Calculated properties

HSE06 hybrid DFT run on MgAgGaTe3 (space group Cm, No. 8) (remark: doubtful) finished: hole effective mass (harmonic mean over directions) = 0.590 m₀
MS-B86bl run on LiNbRhTl (space group F-43m, No. 216) finished: hole effective mass (harmonic mean over directions) = 0.339 m₀
DFT-LDA run on YPdP (space group F-43m, No. 216) finished: hole effective mass (harmonic mean over directions) = 0.145 m₀
DFT (PBEsol) run on Na2HgBrCl3 (space group Amm2, No. 38) (remark: doubtful) finished: hole effective mass (harmonic mean over directions) = 1.339 m₀
vdW-DF2 run on Rb2LiIrI2Br4 (space group C2/m, No. 12) (remark: doubtful) finished: hole effective mass (harmonic mean over directions) = 2.342 m₀
SOGGA run on Mg2Pb3S3Se2 (space group R-3m, No. 166) finished: hole effective mass (harmonic mean over directions) = 0.221 m₀
PBEsol+D3(BJ) run on Rb2HgGeSe4 (space group I-42m) finished: hole effective mass (harmonic mean over directions) = 0.581 m₀
r2SCAN meta-GGA run on CaCu2GeS4 (space group I222, No. 23) finished: hole effective mass (harmonic mean over directions) = 0.895 m₀
r2SCAN meta-GGA run on NaHgSbS4 (space group I-4, No. 82) finished: hole effective mass (harmonic mean over directions) = 1.810 m₀
DFT (PBEsol) run on KClF6 (space group R-3, No. 148) finished: hole effective mass (harmonic mean over directions) = 3.636 m₀, shear modulus (VRH average) = 6.20 GPa, polycrystalline Young's modulus (Hill) = 16.07 GPa, C13 = 7.85 GPa, C33 = 36.77 GPa
DFT (PBEsol) run on Cs2Li3At5 (space group C2/m, No. 12) finished: hole effective mass (harmonic mean over directions) = 0.651 m₀, shear modulus (VRH average) = 5.26 GPa, polycrystalline Young's modulus (Hill) = 13.64 GPa, Poisson's ratio from the Hill-averaged bulk and shear moduli = 0.296, aggregate compressional wave velocity VP = 1.814 km s⁻¹
r2SCAN meta-GGA run on SrCaZnS3 (space group C2/c) finished: hole effective mass (harmonic mean over directions) = 0.554 m₀
HLE17 run on scandium tantalate (space group I41md, No. 109) finished: hole effective mass (harmonic mean over directions) = 2.507 m₀
r2SCAN meta-GGA run on Al2AsBi (space group C222) finished: hole effective mass (harmonic mean over directions) = 0.167 m₀
r2SCAN+D3(BJ)-ATM run on CsRbLi2Mg2O4 (space group Cm) (remark: doubtful) finished: hole effective mass (harmonic mean over directions) = 2.762 m₀
r2SCAN meta-GGA run on InAl5As4P2 (space group P3m1, No. 156) finished: hole effective mass (harmonic mean over directions) = 0.353 m₀